{"formula": "KMgBr3", "sg": "R-3", "xc": "HSE06", "strongest Raman line above 50 cm⁻¹ in HSE06 [cm⁻¹]": 148, "scattering efficiency of the strongest Raman line above 50 cm⁻¹ in HSE06 [10⁻⁹ per cm and steradian]": 20.8, "scattering efficiency of all the Raman lines above 50 cm⁻¹, longitudinal ones aside, in HSE06 [10⁻⁹ per cm and steradian]": 41.6, "share of the strongest Raman line in the spectrum's area, in HSE06 [%]": 50, "highest vibration at Γ, without the longitudinal shift, in HSE06 [cm⁻¹]": 262}
{"formula": "Bi2Se3 (bismuth selenide)", "sg": "R-3m, No. 166", "case": "temperature: 300, grain: 50", "xc": "Boltzmann equation in PET-MAD, on a structure that the potential relaxed and DFT didn't", "mean lattice thermal conductivity at 300 K by the Boltzmann equation in a learned potential [W/(m K)]": 1.85, "lattice thermal conductivity in its best direction at 300 K by the Boltzmann equation in a learned potential [W/(m K)]": 2.39, "lattice thermal conductivity in its worst direction at 300 K by the Boltzmann equation in a learned potential [W/(m K)]": 0.77, "ratio of the best direction's lattice thermal conductivity to the worst's at 300 K by the Boltzmann equation in a learned potential": 3.08, "mean lattice thermal conductivity with one isotope of each element at 300 K by the Boltzmann equation in a learned potential [W/(m K)]": 1.86, "mean width of the phonons, as a share of their frequency, at 300 K by the Boltzmann equation in a learned potential [%]": 3.85, "experiment": "thermal conductivity = 2.4 W/(m K) (tetradymite, 300 K)"}
{"formula": "PtSn3Se4S4", "sg": "P-3m1, No. 164", "xc": "r2SCAN+rVV10", "volume [Å³/atom]": 23}
{"formula": "BaCu2Ge2O7", "sg": "Pnma, No. 62", "xc": "r2SCAN+U", "shear modulus [GPa]": 38, "Young's modulus [GPa]": 100}
{"formula": "Hg3TaW2S6", "sg": "Amm2, No. 38", "xc": "r2SCAN+rVV10", "remark": "the magnetic order is undecided", "largest atomic moment [μB]": 0.18, "magnetisation [T]": 0.02, "size of the spin polarisation at Fermi level [%]": 34}
{"formula": "Zn2AuInTe4", "sg": "I-42m, No. 121", "case": "(102) face", "xc": "r²SCAN", "surface energy [J/m2]": 0.3}
{"formula": "NaTiWCo2As3", "sg": "P3m1", "case": "(0001) surface, no spin", "xc": "r²SCAN", "remark": "may be polar", "surface energy [J/m2]": 0.7}
{"formula": "La3BiThSbHO3", "sg": "Pmm2, No. 25", "case": "temperature: 300", "xc": "r²SCAN", "lattice thermal conductivity in its best direction at 300 K by the Boltzmann equation in r2SCAN [W/(m K)]": 6.56, "mean lattice thermal conductivity with one isotope of each element at 300 K by the Boltzmann equation in r2SCAN [W/(m K)]": 5.21, "share of the heat-carrying phonons' scattering that is by four-phonon collisions at 300 K by the Boltzmann equation in r2SCAN [%]": 8.0, "free path beyond which half of the heat is carried at 300 K by the Boltzmann equation in r2SCAN [nm]": 24.3, "lattice thermal conductivity along a at 300 K by the Boltzmann equation in r2SCAN [W/(m K)]": 6.56, "lattice thermal conductivity along b at 300 K by the Boltzmann equation in r2SCAN [W/(m K)]": 6.55}
{"formula": "SnF3", "sg": "R-3, No. 148", "xc": "r2SCAN+rVV10", "volume [Å³/atom]": 13}
{"formula": "HgNiMn2O6", "sg": "R-3, No. 148", "xc": "r2SCAN+U", "remark": "the magnetic order is undecided", "largest atomic moment [μB]": 2.63, "magnetisation [T]": 0.44, "lead of parallel spins over the best other order [meV per magnetic atom]": -35.5}
{"formula": "altaite (lead telluride)", "xc": "AMSET without the carriers' screening of phonons (r2SCAN's bands fitted to HSE06's, with spin-orbit coupling)", "share of polar phonons in the pure crystal's scattering of holes at 300 K [%]": 96, "ratio of the best axis's peak power factor with holes at 300 K by AMSET to the worst axis's at that doping": 1.0, "peak power factor with holes at 300 K by AMSET along the best axis [μW/(cm K²)]": 45.3, "conductivity with 10¹⁹ holes per cm³ at 300 K by AMSET [S/cm]": 921, "mobility with 10¹⁹ holes per cm³ at 300 K by AMSET [cm²/(V s)]": 575}
{"formula": "Ti3N2", "sg": "Pnma, No. 62", "xc": "r²SCAN", "shear modulus [GPa]": 121, "Young's modulus [GPa]": 305}